DFT results

BiGaGe₃Te₆ (#8), neutral point defect V_Te (site 1 of 6), periodic cell with 33 atoms; DFT (LDA); DOS near EF (about ±0.4 eV): 0.344 states/eV per atom
AsLa₁₂PS₁₀ (#12); PET-OMat-S (machine-learned potential); incompressibility: 76 GPa
RbSc₅SeTe₇ (#8); DFT-r2SCAN; directional harmonic mean hole mass ⟨1/mh*⟩⁻¹: 0.269 m₀; E_mix (ref. RbSc₅Te₈ and RbSc₅Se₈, both C2/m): -4.119 meV per atom
Ba₂InTe₄ (#11), neutral point defect In_Te (site 2 of 3), periodic cell with 28 atoms; DFT-r2SCAN; average displacement of first-nearest-neighbor atoms away from the defect site: -0.712 Å; maximum change in position of a host atom: 0.789 Å
AlIn₃Sb₄ (#156), neutral point defect V_Sb (site 4 of 4), pure-element reservoirs, 32-atom supercell; DFT-r2SCAN; E_f: 2.69 eV
B₂Ta₃(101) surface (#127), 8.7 Å thick film; HSE12s; electron work function: 3.88 eV
AlBa₂GaMg₂ (#74); DFT (LDA); DOS near EF (about ±0.4 eV): 0.775 states/eV per atom
Ba₂PdSn₃ (#69); vdW-DF2; DOS near EF (about ±0.4 eV): 0.552 states/eV per atom
La2Rh2In (P4/mbm), (100) surface, 3.8 Å film; DFT-HSE06 (remark: doubtful: it includes the strain energy of another functional's geometry); surface energy: 0.96 J m⁻²
MgYAu2Zn2 (P-3m1), (11-20) surface, 8.9 Å film; HSEsol; electron work function: 4.21 eV
C₃Mo₂Sc₂(001) surface (#12), 10.3 Å thick film; DFT-PBEsol; electron work function: 4.02 eV
Ag₃MnSe₄(100) surface (#121), 14.6 Å thick film; DFT-r2SCAN; surface energy: 0.24 J m⁻²
Nb₁₄PtW (#65), neutral point defect Cᵢ, pure-element reservoirs, 32-atom supercell; optB88-vdW (remark: doubtful: it includes the strain energy of another functional's geometry); E_f: -0.33 eV
HfTiN (P3m1), C substituting for N, 1 in 9; r2SCAN+D3(BJ)-ATM; DOS near EF (about ±0.4 eV): 0.697 states/eV per atom
GeO₄Si (#65), point defect As_O (next to 2 Ge and 1 Si), substitution level 1/32; DFT (LDA); net spin magnetic moment per cell: 1 μB; largest atomic spin magnetic moment: 0.315 μB
ScAlO3 perovskite (Pnma), Li substituting for Al, 1 in 8; DD-RSH-CAM; calculated max. energy gap near EF: 5.633 eV; net spin magnetic moment per cell: 2 μB; largest atomic spin magnetic moment: 0.672 μB
B3 beryllium sulphide, point defect Te_Be, substitution level 1/27; DFT-HSE06; ΔE_sub: 6.94 eV
Rh₂SrZn₂(100) surface (#139), 8.5 Å thick film; MACE-MPA-0 (machine-learned potential); surface energy: 0.94 J m⁻²
potassium azide(112̄0) surface (#166), 10.3 Å thick film; DFT-HSE06; calculated E_gap: 4.71 eV
UCu2As2 (P-3m1), neutral Cu vacancy, 30-atom cell; DFT-PBEsol; DOS near EF (about ±0.4 eV): 1.048 states/eV per atom; electron spin polarization in an energy window around EF: 89.51 %; net spin magnetic moment per cell: 11 μB; largest atomic spin magnetic moment: 1.752 μB
C₄Ge₄Si₅Sn₃ (#8); PET-MAD-S 1.6 (machine-learned potential); incompressibility: 106 GPa
N₆NbTiW₄ (#25), point defect P_N (site 1 of 4), substitution level 1/12; DFT-PBEsol; DOS near EF (about ±0.4 eV): 0.406 states/eV per atom
LuAu4 (I4/m), (100) surface, 9.9 Å film; DFT-PBEsol; surface energy: 1.57 J m⁻²
AlFe₂Mn (#139), point defect Cd_Mn, substitution level 1/8; DFT-PBEsol (remark: doubtful: the moment doesn't fit the electron count, so bands are partly filled on this k-mesh); calculated E_LUMO − E_HOMO: 0.000 eV